Cu3Te6BrCl2 (space group P1, no. 1), lattice parameters set to Au3Te6BrCl2 values by DFT-r2SCAN => calculated VBM–CBM gap 0.0 eV
Pd5Ni (space group P-62m, no. 189) by DFT-r2SCAN => V/N 14 Å³/atom
tetragonal pentatantalum trisilicide by DFT-r2SCAN => elastic constant C33 371.3 GPa, elastic constant C44 101.0 GPa, Poisson's ratio (Voigt–Reuss–Hill average) 0.266, polycrystalline P-wave velocity 5.481 km/s, transverse elastic wave velocity in the polycrystal 3.097 km/s, θ_D from the mean sound velocity 408.8 K
Sc2MnTeO8 (space group Cmmm, no. 65), antiferromagnetic order between adjacent (110) planes by DFT-r2SCAN => calculated VBM–CBM gap 1.2 eV
ordered Bi2Se0.5S0.5Te2 (space group Pm, no. 6) by rev-vdW-DF2 => V/N 33 Å³/atom
Ge2Sn4Se5Te (space group P3m1, no. 156) by DFT-r2SCAN => formation energy from the elements -0.3 eV per atom
Cu2FeAlO4 (space group P-31m, no. 162) by DFT-r2SCAN => formation energy from the elements -1.8 eV per atom
HfTiS3Se (space group Cm) by HSE06+D3 => lattice constant a 13.45 Å, unit cell dimension b 3.543 Å, unit-cell parameter c 6.128 Å, mass per unit volume 5.109 g/cm³, ⟨d_NN⟩ 2.463 Å, interaxial angle β in the conventional cell 116.6 degrees
Sr4MgTe5 (space group I4/mmm, no. 139) by DFT-HSE06 => calculated minimum direct energy gap 2.247 eV
Rh5Co (space group P-3m1, no. 164), biaxial ε_∥ = +1%, (0001) plane by rVV10 => net magnetic moment μ 0.3 μB/atom
CoCu7 (space group P2/m, no. 10) by PET-OMat-S (machine-learned potential) => softest optical mode frequency at q = 0 (negative if unstable) 82.61 cm⁻¹
Mg2SnTe4 (space group I-42m, no. 121) by revTPSS => V/N 36 Å³/atom
ilmenite-type zinc metatitanate (space group R-3, no. 148), biaxial ε_∥ = +3%, (0001) plane by HSEsol => calculated minimum direct energy gap 4.687 eV; vs measured: unstrained ZnTiO3 (R-3): band gap 3.1 eV
TaCo5 (space group Cmmm, no. 65), antiferromagnetic order between adjacent (100) planes by GAM => electronic DOS in a window of about ±0.4 eV centered on the Fermi energy 1.667 states/eV per atom, largest atomic spin magnetic moment 0.969 Bohr magnetons
ordered ZrNBr0.5I0.5 (space group Pmm2, no. 25) by rev-vdW-DF2 => electron effective mass m* 0.44 m₀
TaMoCo4 (space group P-3m1) by DFT-PBEsol => elastic constant C44 92.05 GPa, Poisson's ratio (Voigt–Reuss–Hill average) 0.306, polycrystalline P-wave velocity 6.060 km/s, transverse elastic wave velocity in the polycrystal 3.204 km/s, θ_D from the mean sound velocity 467.1 K